DFT results

DFT-r2SCAN predicts that an O atom (bonded to 3 In; 2.75 Å from the defect) at an O vacancy holding two H (charge +2; as one H on metal and a hydroxyl; the missing O was bonded to 4 In; nearest metals In at 2.1 Å, In at 2.1 Å, In at 2.4 Å, In at 2.6 Å and In at 3.5 Å) in amorphous In2O3 (remark: such values missed their lab check; a learned potential made the glass) has a ¹⁷O C_Q of 4.90 MHz and a η$_Q$ of 0.64.

r²SCAN with semicore states gives an O atom (bonded to 3 Ga at 1.84 to 1.90 Å) (the lower in coupling of 2 such) in am-Ga$_2$O$_3$ (defect-free quenched configuration #6) (remark: such values missed their lab check; a learned potential made the glass) a ¹⁷O C_Q of 4.68 MHz.

DFT-r2SCAN gives an O atom (bonded to 1 Ga and 2 Zn; 3.44 Å from the defect) at interstitial H (charge -1; as H on metal; nearest metals Zn at 1.7 Å, Ga at 1.7 Å, Zn at 2.5 Å, Zn at 2.9 Å and Zn at 3.1 Å) in a-In–Ga–Zn–O with cation ratio In:Ga:Zn = 1:3:6 (remark: such values missed their lab check; a learned potential made the glass; usually not the lowest form at this charge; the sign means little, as η is near 1) a ¹⁷O C_Q of -2.71 MHz and a η$_Q$ of 0.99.

HSE06 on r²SCAN geometries gives an O atom (bonded to 2 In and 2 Zn; 3.45 Å from the defect) at an O vacancy (charge +2; the missing O was bonded to 1 In and 3 Zn; nearest metals Zn at 1.9 Å, Zn at 2.3 Å, Zn at 2.4 Å, In at 2.5 Å and In at 3.3 Å) in amorphous In-Zn-O with In:Zn = 2:1 (remark: such values missed their lab check; a learned potential made the glass) a ¹⁷O C_Q of 2.24 MHz.

r²SCAN with semicore states gives an O atom (bonded to 3 Ga at 1.79 to 2.08 Å) in amorphous In-Ga-O with In:Ga = 1:2 (defect-free quenched configuration #4) (remark: such values missed their lab check; a learned potential made the glass) a ¹⁷O C_Q of 4.68 MHz.

DFT-r2SCAN gives an O atom (bonded to 1 In and 2 Ga; 3.50 Å from the defect) at an O vacancy holding one H (charge -1; as H on metal; the missing O was bonded to 1 In, 1 Ga and 1 Zn; nearest metals Ga at 1.6 Å, In at 1.9 Å, Zn at 1.9 Å, Ga at 3.2 Å and In at 3.5 Å) in amorphous InGaZnO$_4$ cooled from the melt at 3 K/ps (remark: such values missed their lab check; a learned potential made the glass; metals trap two of the electrons, and in HSE06 such forms are almost never as stable as charge +1; includes a lasting rearrangement of the glass) a ¹⁷O C_Q of 4.15 MHz and a η$_Q$ of 0.81.

HSE06 on r²SCAN geometries gives an O atom (bonded to 3 In and 1 Ga; 2.79 Å from the defect) at an O vacancy (charge +2; the missing O was bonded to 4 In; nearest metals In at 2.0 Å, In at 2.2 Å, In at 2.3 Å, In at 2.3 Å and Ga at 3.4 Å) in a-In–Ga–Zn–O with cation ratio In:Ga:Zn = 10:1:1 (remark: such values missed their lab check; a learned potential made the glass) a ¹⁷O C_Q of -0.97 MHz.

DFT-r2SCAN predicts that an O atom (bonded to 2 In and 1 Ga; 3.17 Å from the defect) at interstitial H (charge +1; as a hydroxyl; nearest metals In at 2.6 Å, In at 2.6 Å, In at 2.8 Å, Ga at 2.8 Å and Ga at 3.0 Å) in amorphous In-Ga-O with In:Ga = 2:1 (remark: such values missed their lab check; a learned potential made the glass) has a ¹⁷O C_Q of 5.41 MHz and a η$_Q$ of 0.89.

LAK on r²SCAN geometries gives an O atom (bonded to 2 Ga and 1 Zn; 3.21 Å from the defect) at an O vacancy (charge 0; the missing O was bonded to 3 Ga; nearest metals Ga at 1.3 Å, Ga at 1.4 Å, Ga at 3.0 Å, Ga at 3.2 Å and Ga at 3.5 Å) in amorphous Ga-Zn-O with Ga:Zn = 5:1 (remark: such values missed their lab check; a learned potential made the glass; includes a lasting rearrangement of the glass; the sign means little, as η is near 1) a ¹⁷O C_Q of 5.15 MHz.

DFT-r2SCAN predicts that an O atom (bonded to 2 Ga and 1 Zn; 3.68 Å from the defect) at an O vacancy (charge 0; the missing O was bonded to 1 In, 1 Ga and 1 Zn; nearest metals Ga at 1.6 Å, Zn at 1.8 Å, In at 2.5 Å, Zn at 3.2 Å and Ga at 3.3 Å) in a-In–Ga–Zn–O with cation ratio In:Ga:Zn = 1:2:1 (remark: such values missed their lab check; a learned potential made the glass) has a ¹⁷O C_Q of 5.68 MHz and a η$_Q$ of 0.28.

HSE06 on r²SCAN geometries predicts that an O atom (bonded to 1 In and 3 Zn; 3.44 Å from the defect) at an O vacancy (charge +2; the missing O was bonded to 2 In and 2 Zn; nearest metals Zn at 2.3 Å, Zn at 2.3 Å, In at 2.7 Å, In at 3.0 Å and Zn at 3.0 Å) in amorphous In-Zn-O with In:Zn = 1:2 (remark: such values missed their lab check; a learned potential made the glass) has a ¹⁷O C_Q of -2.36 MHz.

DFT-r2SCAN predicts that an O atom (bonded to 1 In, 1 Ga and 1 Zn; 3.00 Å from the defect) at an O vacancy (charge +2; the missing O was bonded to 1 In, 1 Ga and 1 Zn; nearest metals In at 2.2 Å, Ga at 2.3 Å, Zn at 2.4 Å, Zn at 3.2 Å and Zn at 3.3 Å) in a-In–Ga–Zn–O with cation ratio In:Ga:Zn = 1:1:2 (remark: such values missed their lab check; a learned potential made the glass) has a ¹⁷O C_Q of 5.89 MHz and a η$_Q$ of 0.56.

DFT-r2SCAN gives an O atom (bonded to 4 Zn; 3.19 Å from the defect) at an O vacancy (charge +2; the missing O was bonded to 4 Zn; nearest metals Zn at 1.9 Å, Zn at 2.2 Å, Zn at 2.5 Å, Zn at 2.5 Å and Zn at 3.3 Å) in amorphous In-Zn oxide (In:Zn = 1:5) (remark: such values missed their lab check; a learned potential made the glass) a ¹⁷O C_Q of -2.03 MHz and a η$_Q$ of 0.56.

DFT-r2SCAN predicts that an O atom (bonded to 2 Ga and 1 Zn; 3.29 Å from the defect) at an O vacancy (charge 0; the missing O was bonded to 1 Ga and 3 Zn; nearest metals Zn at 1.4 Å, Ga at 1.7 Å, Zn at 2.5 Å, Zn at 2.7 Å and Zn at 2.8 Å) in amorphous Ga-Zn oxide (Ga:Zn = 1:2) (remark: such values missed their lab check; a learned potential made the glass) has a ¹⁷O C_Q of 4.44 MHz and a η$_Q$ of 0.74.

LAK on r²SCAN geometries gives an O atom (bonded to 3 In at 2.08 to 2.13 Å) in amorphous In-Ga-O with In:Ga = 1:1 (defect-free quenched configuration #7) (remark: such values missed their lab check; a learned potential made the glass) a ¹⁷O C_Q of 5.57 MHz.

DFT-r2SCAN predicts that an O atom (bonded to 2 In, 1 Ga and 1 Zn; 2.90 Å from the defect) at interstitial H (charge -1; as H on metal; nearest metals In at 1.8 Å, Ga at 1.9 Å, In at 2.5 Å, Zn at 2.6 Å and In at 3.2 Å) in amorphous In-Ga-Zn oxide (In:Ga:Zn = 2:3:1) (remark: such values missed their lab check; a learned potential made the glass; usually not the lowest form at this charge; the sign means little, as η is near 1) has a ¹⁷O C_Q of 2.79 MHz and a η$_Q$ of 0.92.

HSE06 on r²SCAN geometries predicts that an O atom (bonded to 2 In and 2 Zn; 2.67 Å from the defect) at an O vacancy (charge 0; the missing O was bonded to 3 In and 1 Zn; nearest metals In at 2.1 Å, Zn at 2.1 Å, In at 2.1 Å, In at 2.4 Å and In at 3.8 Å) in amorphous In-Zn-O with In:Zn = 5:1 (remark: such values missed their lab check; a learned potential made the glass; it may ionize in a larger cell) has a ¹⁷O C_Q of -2.71 MHz.

r²SCAN with semicore states predicts that an O atom (bonded to 2 In and 2 Zn at 1.90 to 2.30 Å) in a-In–Ga–Zn–O with cation ratio In:Ga:Zn = 2:1:3 (defect-free quenched configuration #3) (remark: such values missed their lab check; a learned potential made the glass) has a ¹⁷O C_Q of -2.24 MHz.

LAK on r²SCAN geometries gives an O atom (bonded to 1 In, 1 Ga and 2 Zn; 2.79 Å from the defect) at interstitial H (charge -1; as a hydroxyl; nearest metals Zn at 2.3 Å, In at 2.6 Å, Ga at 2.8 Å, In at 2.9 Å and Zn at 3.0 Å) in a-In–Ga–Zn–O with cation ratio In:Ga:Zn = 5:1:3 (remark: such values missed their lab check; a learned potential made the glass; it may ionize in a larger cell; metals trap two of the electrons, and in HSE06 such forms are almost never as stable as charge +1) a ¹⁷O C_Q of -2.53 MHz.

r²SCAN with semicore states gives an O atom (bonded to 3 In and 1 Ga at 1.88 to 2.33 Å) in amorphous In-Ga-O with In:Ga = 3:1 (defect-free quenched configuration #5) (remark: such values missed their lab check; a learned potential made the glass) a ¹⁷O C_Q of -2.32 MHz.

HSE06 on r²SCAN geometries gives an O atom (bonded to 2 In and 2 Zn; 3.02 Å from the defect) at an O vacancy with one H 4.6 Å away (charge -1; as H on metal; the missing O was bonded to 3 In and 1 Zn; the metals nearest to the vacant site are In at 1.7 Å, In at 2.3 Å, In at 2.5 Å, In at 2.5 Å and Zn at 3.5 Å) in amorphous In-Zn-O with In:Zn = 1:1 (remark: such values missed their lab check; a learned potential made the glass; it may ionize in a larger cell; metals trap two of the electrons, and in HSE06 such forms are almost never as stable as charge +1) a ¹⁷O C_Q of 6.77 MHz.

DFT-r2SCAN predicts that an O atom (bonded to 2 In and 2 Zn; to 3 In and 1 Zn without the defect; 2.80 Å from the defect) at interstitial H (charge -1; as a hydroxyl; nearest metals Ga at 2.3 Å, Zn at 2.6 Å, In at 2.7 Å, Ga at 2.7 Å and Ga at 3.0 Å) in a-In–Ga–Zn–O with cation ratio In:Ga:Zn = 3:2:1 (remark: such values missed their lab check; a learned potential made the glass; it may ionize in a larger cell; metals trap two of the electrons, and in HSE06 such forms are almost never as stable as charge +1) has a ¹⁷O C_Q of 2.76 MHz and a η$_Q$ of 0.45.

LAK on r²SCAN geometries gives an O atom (bonded to 2 Ga and 2 Zn; 3.47 Å from the defect) at an O vacancy holding two H (charge 0; as two H on metals; the missing O was bonded to 2 Ga and 1 Zn; nearest metals Ga at 1.8 Å, Ga at 1.9 Å, Zn at 2.4 Å, Zn at 2.6 Å and Ga at 3.4 Å) in amorphous Ga-Zn-O with Ga:Zn = 1:1 (remark: such values missed their lab check; a learned potential made the glass; includes a lasting rearrangement of the glass; the sign means little, as η is near 1) a ¹⁷O C_Q of -2.80 MHz.

HSE06 on r²SCAN geometries predicts that an O atom (bonded to 2 In and 2 Zn; 3.46 Å from the defect) at an O vacancy (charge +2; the missing O was bonded to 2 In and 2 Zn; nearest metals In at 2.0 Å, In at 2.2 Å, Zn at 2.6 Å, Zn at 2.9 Å and Zn at 3.1 Å) in a-In–Ga–Zn–O with cation ratio In:Ga:Zn = 3:1:1 (remark: such values missed their lab check; a learned potential made the glass; includes a lasting rearrangement of the glass) has a ¹⁷O C_Q of -2.30 MHz.

LAK on r²SCAN geometries gives an O atom (bonded to 1 In, 1 Ga and 2 Zn at 1.95 to 2.17 Å) in amorphous In-Ga-Zn oxide (In:Ga:Zn = 2:1:1) (defect-free, quenched sample 8) (remark: such values missed their lab check; a learned potential made the glass) a ¹⁷O C_Q of 2.94 MHz.

DFT-r2SCAN gives an O atom (bonded to 3 In and 1 Zn; 2.88 Å from the defect) at an O vacancy holding one H (charge -1; as H on metal; the missing O was bonded to 2 In and 2 Zn; nearest metals Zn at 1.9 Å, In at 1.9 Å, Zn at 2.1 Å, In at 2.4 Å and Zn at 2.7 Å) in amorphous In-Zn-O with In:Zn = 1:3 (remark: such values missed their lab check; a learned potential made the glass; it may ionize in a larger cell; metals trap two of the electrons, and in HSE06 such forms are almost never as stable as charge +1; the sign means little, as η is near 1) a ¹⁷O C_Q of 3.13 MHz and a η$_Q$ of 0.94.

r²SCAN with semicore states gives an O atom (bonded to 4 In at 2.05 to 2.51 Å) in a-In–Ga–Zn–O with cation ratio In:Ga:Zn = 4:1:1 (defect-free quenched configuration #7) (remark: such values missed their lab check; a learned potential made the glass) a ¹⁷O C_Q of 2.64 MHz.

DFT-r2SCAN gives an O atom (bonded to 3 Zn; to 1 Ga and 3 Zn without the defect; 1.56 Å from the defect) at interstitial H (charge +1; as a hydroxyl; nearest metals Zn at 2.4 Å, Zn at 2.5 Å, Zn at 2.5 Å, Zn at 2.6 Å and Zn at 2.8 Å) in amorphous Ga-Zn-O with Ga:Zn = 1:5 (remark: such values missed their lab check; a learned potential made the glass; includes a lasting rearrangement of the glass) a ¹⁷O C_Q of 3.56 MHz and a η$_Q$ of 0.33.

DFT-r2SCAN gives an O atom (bonded to 2 In and 1 Ga; 2.78 Å from the defect) at an O vacancy holding one H (charge +1; as H on metal; the missing O was bonded to 1 In and 2 Ga; nearest metals Ga at 1.9 Å, Ga at 2.1 Å, In at 2.2 Å, Ga at 3.6 Å and Ga at 3.6 Å) in amorphous In-Ga-O with In:Ga = 1:5 (remark: such values missed their lab check; a learned potential made the glass) a ¹⁷O C_Q of -5.44 MHz and a η$_Q$ of 0.48.

LAK on r²SCAN geometries gives an O atom (bonded to 4 Zn; 3.55 Å from the defect) at an O vacancy (charge +2; the missing O was bonded to 1 Ga and 2 Zn; nearest metals Zn at 2.1 Å, Zn at 2.3 Å, Ga at 2.9 Å, Zn at 3.1 Å and Zn at 3.2 Å) in a-In–Ga–Zn–O with cation ratio In:Ga:Zn = 1:1:4 (remark: such values missed their lab check; a learned potential made the glass) a ¹⁷O C_Q of 1.11 MHz.

LAK on r²SCAN geometries predicts that an O atom (bonded to 1 In, 2 Ga and 1 Zn at 1.94 to 2.12 Å) in amorphous In-Ga-Zn oxide (In:Ga:Zn = 1:4:1) (defect-free, quenched sample 8) (remark: such values missed their lab check; a learned potential made the glass; the sign means little, as η is near 1) has a ¹⁷O C_Q of 3.67 MHz.